First-principles data

Within r2SCAN, quasi-harmonic to first order, YScAl2O6 [Pmn21] is found to have a mean linear thermal expansion at 300 K by r2SCAN of 7.2 10⁻⁶/K, a mean linear thermal expansion from 300 to 1000 K by r2SCAN of 9.0 10⁻⁶/K, a mean Grüneisen parameter at 300 K by r2SCAN of 1.51 and a thermal pressure coefficient at 300 K by r2SCAN of 4.56 MPa/K.

Pd3Hg5Te [P-4m2] was studied in r2SCAN+rVV10, quasi-harmonic to first order, where its mean linear thermal expansion at 300 K by r2SCAN equals 14.6 10⁻⁶/K, its mean linear thermal expansion from 300 to 1000 K by r2SCAN equals 14.9 10⁻⁶/K, its mean Grüneisen parameter at 300 K by r2SCAN equals 2.01 and its thermal pressure coefficient at 300 K by r2SCAN equals 3.70 MPa/K.

Within r2SCAN, quasi-harmonic to first order, sapphire (aluminum oxide) is found to have a mean linear thermal expansion at 300 K by r2SCAN of 5.6 10⁻⁶/K, a mean linear thermal expansion from 300 to 1000 K by r2SCAN of 7.7 10⁻⁶/K, a mean Grüneisen parameter at 300 K by r2SCAN of 1.36 and a thermal pressure coefficient at 300 K by r2SCAN of 4.18 MPa/K. Experiment gives it a linear thermal expansion coefficient of 8.5 10⁻⁶/K (alpha, polycrystal) and a Grüneisen parameter of 1.32 (α, rhombohedral, high-temperature value, thermal expansion).

TeO2F2 [P2_1/c] was studied in r2SCAN+rVV10, quasi-harmonic to first order, where its mean linear thermal expansion at 300 K by r2SCAN equals 17.3 10⁻⁶/K, its mean Grüneisen parameter at 300 K by r2SCAN equals 0.66, its thermal pressure coefficient at 300 K by r2SCAN equals 1.63 MPa/K, its thermal expansion along a at 300 K by r2SCAN equals 34.8 10⁻⁶/K, its thermal expansion along b at 300 K by r2SCAN equals 14.1 10⁻⁶/K and its thermal expansion along c at 300 K by r2SCAN equals 5.4 10⁻⁶/K.

Within r2SCAN+rVV10, quasi-harmonic to first order, SrB2O3(OH)2 [P2_1] is found to have a mean linear thermal expansion at 300 K by r2SCAN of 10.8 10⁻⁶/K, a mean linear thermal expansion from 300 to 1000 K by r2SCAN of 13.0 10⁻⁶/K, a mean Grüneisen parameter at 300 K by r2SCAN of 1.10 and a thermal pressure coefficient at 300 K by r2SCAN of 2.70 MPa/K.

Be19B2C9 [P63mc] was studied in r2SCAN, quasi-harmonic to first order, where its mean linear thermal expansion at 300 K by r2SCAN equals 7.1 10⁻⁶/K, its mean linear thermal expansion from 300 to 1000 K by r2SCAN equals 10.9 10⁻⁶/K, its mean Grüneisen parameter at 300 K by r2SCAN equals 1.32 and its thermal pressure coefficient at 300 K by r2SCAN equals 4.16 MPa/K.

Within r2SCAN+rVV10, quasi-harmonic to first order, ordered BaTa2Se1.5S2.5 [Pm] is found to have a mean linear thermal expansion at 300 K by r2SCAN of 7.3 10⁻⁶/K, a mean linear thermal expansion from 300 to 1000 K by r2SCAN of 7.8 10⁻⁶/K, a mean Grüneisen parameter at 300 K by r2SCAN of 1.04 and a thermal pressure coefficient at 300 K by r2SCAN of 1.71 MPa/K.

ordered Hf0.5Zr1.5Re3Zn [P3m1] was studied in r2SCAN, quasi-harmonic to first order, where its mean linear thermal expansion at 300 K by r2SCAN equals 5.7 10⁻⁶/K, its mean linear thermal expansion from 300 to 1000 K by r2SCAN equals 6.0 10⁻⁶/K, its mean Grüneisen parameter at 300 K by r2SCAN equals 1.62 and its thermal pressure coefficient at 300 K by r2SCAN equals 3.81 MPa/K.